{"compound": "WFe6Sr4O16", "space_group": "Fmm2", "method": "PBE+U", "largest local magnetic moment (spin contribution) [μ_B]": 4.200}
{"compound": "Si5C3Ge2", "space_group": "I-4m2", "method": "r2SCAN", "cell volume per atom [Å^3/atom]": 13.9}